DFT results

PET-OMat-S (machine-learned potential) gives La₃Co₂Si₂N₃ (I4/mmm) an elastic stiffness c44 of 76.29 GPa, a ν (Hill average) of 0.267, a longitudinal wave velocity of the polycrystalline aggregate of 5.982 km/s, a transverse sound velocity v_t of the polycrystalline aggregate of 3.371 km/s and a Debye temperature from elastic constants of 443.5 K.
HSE06 hybrid DFT predicts that the ordered Cd₀.₅Zn₀.₅S(100) surface (P-4m2) (13.8 Å thick layer) has a calculated electronic band gap of 2.74 eV.
rev-vdW-DF2 predicts that Ge4TeSe3 (Pm-3m) has a volume per atom of 23.5 Å³ per atom.
DFT (PBEsol) gives Ba3Ca3Mg2 (C2/m) a DOS within ~0.4 eV of E_F of 1.238 states/eV per atom.
PET-MAD-S 1.6 (machine-learned potential) gives BeZn₃TeS₃ (R3m) a formation energy of -0.88 eV per atom.
r2SCAN meta-GGA gives an Au dopant on a Cu site in Zr₅CuSb₃ (P6₃/mcm) (substituted fraction x = 1/4) a lattice parameter a of 8.641 Å, a unit-cell parameter c of 5.837 Å, a ⟨d⟩ from the doped site to its 8 NNs of 2.814 Å and a change in average atomic volume of 0.940 %.
HSE06 hybrid DFT gives a neutral Na vacancy (site 1 of 3) in Na2MnSiSe4 (P-4) (32-atom cell, from the pure elements) (remark: doubtful: it includes the strain energy of another functional's geometry) a defect formation energy of 2.99 eV.
DFT (PBEsol) predicts that Sc₆P₂As₃Sb (C2/m) has a Debye temperature from elastic constants of 415.1 K.
HISS+SOC gives a 2D slab of Te₂Se (P6₃mc) (1L) a calculated electronic band gap of 0.91 eV.
HISS gives the (100) surface of MgTiO3 (P-1) (15.1 Å film) a calculated electronic band gap of 6.05 eV. As measured, bulk MgTiO3 (geikielite, R-3) has a band gap of 3.7 eV.
DFT (PBEsol) gives Cd4TeSe2S (Pm) an effective mass of electrons of 0.06 m_0.
mBEEF gives Hf substituting for Zr in K2SnZrSe4 (P2/m) (1 in 4) a substitution energy of 0.31 eV.
HSE06 hybrid DFT gives VRu₃Si₂ (P4/mmm) (remark: doubtful) a maximum local spin moment of 1.319 Bohr magnetons.
DFT (PBEsol) gives the CsYSnCl₆(11-20) surface (P312) (7.2 Å thick layer) an E_vac − E_VBM of 6.71 eV.
DFT-LDA predicts that the TaRh(101) surface (P4/mmm) (9.1 Å thick layer) (remark: doubtful: the cells may differ in a second way, such as a distortion that only some of them made, so their differences needn't come from the stated change) has a work function Φ of 4.93 eV.
SevenNet-l3i5+D3(BJ) (machine-learned potential) gives a N dopant on an O site in tetragonal yttrium oxychloride (P4/nmm) (substituted fraction x = 1/8) a substitution energy of 5.17 eV.
DFT-LDA predicts that a N dopant on a S site (site 1 of 2) in Hf₃ZrS₂Se₆ (P3m1) (substituted fraction x = 1/8) (remark: doubtful: it includes the strain energy of another functional's geometry) has a substitution energy of 0.81 eV.
DFT (PBEsol) gives cubic BaFeO₃ (Pm-3m) a DOS within ~0.4 eV of E_F of 0.252 states/eV per atom, a spin polarisation of the electronic states near the Fermi level of -23.15 % and a maximum local spin moment of 2.778 Bohr magnetons.
GFN1-xTB (tight binding) predicts that an As dopant on a S site (site 1 of 5) in a sheet of TiMo₂S₅Se (substituted fraction x = 1/15) has a calculated widest gap in the density of states around E_F of 0.395 eV and a calculated HOMO-LUMO gap of 0.000 eV.
HSE06 hybrid DFT predicts that a neutral O interstitial in Al8NP7 (P-4m2) (64-atom cell, from the pure elements) (remark: doubtful: it includes the strain energy of another functional's geometry) has a defect formation energy of -1.98 eV.
rVV10 predicts that a P dopant on a S site in KN₂O₂SF₅ (P2₁/m) (substituted fraction x = 1/4) has a substitution energy of -4.53 eV.
r²SCAN+D3(BJ) predicts that an Ag dopant on a Si site in β-strontium orthosilicate (P2₁/c) (substituted fraction x = 1/4) has a net magnetic moment of the simulation cell (spin only) of 3 Bohr magnetons and a maximum local spin moment of 0.615 Bohr magnetons.
DFT (PBEsol) gives the (10-10) surface of HfN (P63/mmc) (5.4 Å film) (remark: doubtful) a work function Φ of 3.86 eV. In the lab, HfN (Fm-3m) shows a work function of 3.7 eV.
DFT (PBEsol) predicts that an In dopant on a Sn site (site 1 of 3) in ordered Si₀.₅Ge₀.₁₂₅Sn₀.₃₇₅ (P3m1) (In doping level: 8.33%) has a DOS within ~0.4 eV of E_F of 0.127 states/eV per atom.